Computed values

crystal	space group	functional	compression modulus [GPa]
rhombohedral LiAgTaNbO6	R3	r²SCAN	116